Simulation summary

rutile TiO2 with 1 In for Ti and 1 V for Ti in 8 formula units, lowest arrangement found, stress-free, space group P1, the ideal rutile cell's axes a ≤ b, single domain at 0 K and fixed strain by r²SCAN+rVV10 with PBEsol's Born charges and ε∞ (remark: this method missed its lab check; the cell is polar, so this may be a frozen ferroelectric's response; undoped rutile TiO2 comes out much too soft) → smallest principal component of the static permittivity tensor 49.5, intermediate principal static dielectric constant 61.5, static dielectric constant εs (largest principal component) 70.6
rutile-structured TiO₂ with 2 indium substituted for titanium and 2 interstitially incorporated hydrogen per 8 formula units, lowest arrangement found, stress-free, space group Ima2, the ideal rutile cell's axes a ≤ b, single domain at 0 K and fixed strain by GGA-PBEsol (remark: the same calculation in r2SCAN+rVV10 missed its lab check; undoped rutile TiO2 comes out much too soft) → smallest principal component of the static permittivity tensor 24.4, intermediate principal static dielectric constant 46.1, static dielectric constant εs (largest principal component) 60.2
rutile TiO₂ supercell (8 formula units) containing 1 oxygen vacancy and 2 Ga substituting for Ti, most stable ordering in the search, (110) layer under +2% equibiaxial strain, P1 phase, a ≤ b along the ideal rutile axes, evaluated for one domain at constant strain and 0 K by LDA (remark: the same calculation in r2SCAN+rVV10 missed its lab check; for one orientation of the dopants; the cell is polar, so this may be a frozen ferroelectric's response; undoped rutile TiO2 comes out much too soft) → smallest principal component of the static permittivity tensor 41.8, intermediate principal static dielectric constant 56.2, static dielectric constant εs (largest principal component) 73.3
rock-salt MgO with 6 Be for Mg in 16 formula units, lowest arrangement found, stress-free, space group P1, pseudocubic axes a ≤ b ≤ c, single domain at 0 K and fixed strain by GGA-PBEsol (remark: the same calculation in r2SCAN+rVV10 missed its lab check; the rock-salt cell is probably only metastable; the rock-salt cell is far from its ideal form; r2SCAN+rVV10 misses the rise in permittivity seen in real (Be,Mg)O films) → smallest principal component of the static permittivity tensor 6.74, intermediate principal static dielectric constant 8.23, static dielectric constant εs (largest principal component) 19.3
periodic (111) heterostructure of alternating SrTiO₃ and SrZrO₃ perovskite layers, 1/3 cation-layer stacking, stress-free P21/c structure, apc ≤ bpc ≤ cpc, monodomain, fixed strain, T = 0 K by r²SCAN+rVV10 with PBEsol's Born charges and ε∞ (remark: not checked against measurements; omits the quantum motion that keeps real SrTiO3 non-polar) → smallest principal component of the static permittivity tensor 44.3, intermediate principal static dielectric constant 52.6, static dielectric constant εs (largest principal component) 57.5
TiO₂/SiO₂ superlattice (anatase structure, (001) orientation), 3 and 1 cation planes in turn, stress-free, space group C2, the ideal anatase cell's axes a ≤ b, single domain at 0 K and fixed strain by r²SCAN+rVV10 with PBEsol's Born charges and ε∞ (remark: this method missed its lab check) → smallest principal component of the static permittivity tensor 14.0, intermediate principal static dielectric constant 19.9, static dielectric constant εs (largest principal component) 23.2
SrTiO₃ in the perovskite structure with 1 La and 1 N substituting for Sr and O, respectively, per 8 f.u., lowest-energy configuration found, zero stress, space group P1, pseudocubic axes a ≤ b ≤ c, single-domain response at 0 K and constant strain by GGA-PBEsol (remark: the same calculation in r2SCAN+rVV10 missed its lab check; a very soft mode makes the permittivity uncertain along one axis; functionals disagree on whether it's polar; the cell is polar, so this may be a frozen ferroelectric's response; omits the quantum motion that keeps real SrTiO3 non-polar) → smallest principal component of the static permittivity tensor 205, intermediate principal static dielectric constant 270, static dielectric constant εs (largest principal component) 402
perovskite (SrTiO₃)_4 containing 1 substitutional Hf at Ti positions, (111) film at +2% biaxial strain, space group P1, pseudocubic axes a ≤ b ≤ c, single domain at 0 K and fixed strain by GGA-PBEsol (remark: the same calculation in r2SCAN+rVV10 missed its lab check; a very soft mode makes the permittivity uncertain normal to the film; for one orientation of the dopants; the cell is polar, so this may be a frozen ferroelectric's response; omits the quantum motion that keeps real SrTiO3 non-polar) → smallest principal component of the static permittivity tensor 44.7, intermediate principal static dielectric constant 69.1, static dielectric constant εs (largest principal component) 92.0